DFT results

Task: estimate the GGA-PBEsol result for ZnLaSn in I4/mmm (remark: doubtful: it relaxed to a cell whose proportions differ from the given one's by over 8%).
Answer: Debye temperature from elastic constants 246.2 K

Task: estimate the GGA-PBEsol result for AlAg₄ in I4/m (remark: without LO-TO splitting).
Answer: highest phonon wavenumber at q = 0 (without LO–TO splitting) 197 cm^-1

Task: estimate the SevenNet-l3i5 (machine-learned potential) result for In₂AsPS₆ in Imm2.
Answer: highest Γ-point phonon frequency of the simulation cell 578.4 cm^-1 and mixing enthalpy with respect to Immm InPS₃ and Immm InAsS₃ 2.463 meV atom⁻¹

Q: What does r2SCAN+SOC give for the (100) surface plane of ZnLaCa in I4mm (slab thickness = 3.6 Å) (remark: doubtful)?
A: The density of electronic states g(E) within roughly 0.2 eV on either side of the Fermi level is 1.257 states/eV per atom.

Q: What does HISS+SOC give for the (010) surface plane of ScCa₂SbO₆ in P2₁/c (slab thickness = 11.3 Å)?
A: The ionisation energy is 7.72 eV.

Task: estimate the r2SCAN+SOC result for the (100) surface of InAlBP3 in Pmn21 (11.1 Å film).
Answer: CBM depth below vacuum 4.20 eV

Task: estimate the PET-OMat-S (machine-learned potential) result for Au₂Ag₇ in C2/m.
Answer: formation energy -0.03 eV per atom

Q: What does MS-PBEl give for the neutral platinum vacancy (site 2 of 3) in Pt₅RhY₂ in Pbam (periodic cell with 32 atoms)?
A: The density of electronic states g(E) within roughly 0.4 eV on either side of the Fermi level is 0.737 states/eV per atom.

Q: What does HSE give for the (110) surface plane of RuMn₄Hf₅ in P4/mmm (slab thickness = 6.7 Å)?
A: The magnetic moment per atom is 1.11 μB/atom.

Task: estimate the GGA-PBEsol result for the (110) surface plane of GaCoRuV in F4̄3m (slab thickness = 4.1 Å).
Answer: specific surface energy 2.15 J m-2

Task: estimate the GGA-PBEsol result for the neutral tin vacancy in Sn₃CaBa₄O₁₂ in Im3̄m (vs. pure elements, 40 atoms/cell).
Answer: defect formation energy 11.92 eV

Q: What does HSE give for the (110) surface of TiWN in I41md (8.9 Å film)?
A: The density of electronic states g(E) within roughly 0.2 eV on either side of the Fermi level is 0.525 states/eV per atom.

Task: estimate the HSE result for MnPt3Cu in Cmcm (remark: not the ground state).
Answer: density of electronic states g(E) within roughly 0.2 eV on either side of the Fermi level 0.361 states/eV per atom, spin polarisation of the electronic states near the Fermi level -10.92 % and maximum local spin moment 4.322 Bohr magnetons

Q: What does SevenNet-l3i5 (machine-learned potential) give for Pd₈MnV₂ in C2/m?
A: The lowest optical phonon frequency at Γ (imaginary shown as negative) is 64.31 cm^-1.

Task: estimate the HSE result for the (110) surface plane of ε-dititanium nitride (slab thickness = 6.9 Å).
Answer: computed band-gap energy 0.00 eV

Task: estimate the r²SCAN result for Al₂PtBa in R3m.
Answer: density of electronic states g(E) within roughly 0.2 eV on either side of the Fermi level 0.705 states/eV per atom and mean Fermi speed 3.542 10⁵ m/s

Task: estimate the LDA+U result for a neutral palladium-on-manganese antisite defect in PdMnO₄ in C2/m (periodic cell with 36 atoms) (remark: not the ground state).
Answer: net spin magnetic moment per cell 15 Bohr magnetons and maximum local spin moment 3.085 Bohr magnetons

Q: What does HSE give for the (110) surface plane of Ti₆C₃O₂ in C2/m (slab thickness = 8.7 Å)?
A: The density of electronic states g(E) within roughly 0.2 eV on either side of the Fermi level is 0.239 states/eV per atom.

Task: estimate the LDA result for the (100) surface plane of NiCs₂H₄ in I4/mmm (slab thickness = 9.1 Å).
Answer: CBM depth below vacuum 1.66 eV

Task: estimate the N12 result for a neutral Bi-on-S antisite in RhBiS2 in R-3m (28-atom cell, from the pure elements) (remark: doubtful: it includes the strain energy of another functional's geometry).
Answer: defect formation energy 1.97 eV

Task: estimate the HSE12 result for the (100) surface plane of Zn₂Hg₃Te₅ in Imm2 (slab thickness = 4.5 Å).
Answer: CBM depth below vacuum 3.16 eV

Q: What does GGA-PBEsol give for Cu₃Ni₂Pt in P6̄m2?
A: The V/N is 11.9 Å^3/atom.

Task: estimate the SCAN+rVV10 result for the (100) surface plane of Th₂NSbO in I4̄m2 (slab thickness = 8.0 Å).
Answer: vacuum work function 3.00 eV

Task: estimate the r²SCAN result for the (110) surface plane of KCsSiH₆ in F4̄3m (slab thickness = 11.4 Å).
Answer: specific surface energy 0.18 J m-2

Q: What does r²SCAN give for the (110) surface plane of AgAuYCa in F4̄3m (slab thickness = 10.1 Å)?
A: The vacuum work function is 3.05 eV.

Task: estimate the GGA-PBEsol result for the neutral antimony vacancy (site 2 of 2) in La₅PSb₄ in I4/mmm (periodic cell with 30 atoms).
Answer: density of electronic states g(E) within roughly 0.4 eV on either side of the Fermi level 0.330 states/eV per atom

Q: What does r²SCAN give for the (100) surface plane of SnCa₂S₄ in Pbam (slab thickness = 7.0 Å)?
A: The CBM depth below vacuum is 4.19 eV.

Q: What does HSE give for Na₅H₄F in C2/m?
A: The closest atom–atom distance is 2.352 angstrom.

Task: estimate the r2SCAN+D3(BJ) result for a 2D sheet of SbSe₂ in P3̄m1 (2 monolayers).
Answer: computed band-gap energy 0.00 eV

Q: What does HSE give for the neutral scandium vacancy (next to 2 P, 1 S and 3 Se) in Sc₄PSe₂S in P2/m (vs. pure elements, 32 atoms/cell) (remark: doubtful: it includes the strain energy of another functional's geometry)?
A: The defect formation energy is 1.83 eV.

Q: What does HSE give for silver at the copper position (6-fold site) in η-Cu₃Ti₃O (1 out of 12)?
A: The density of electronic states g(E) within roughly 0.4 eV on either side of the Fermi level is 0.596 states/eV per atom.

Q: What does AM05 give for PtCd4 in I4/m?
A: The density of electronic states g(E) within roughly 0.4 eV on either side of the Fermi level is 0.263 states/eV per atom.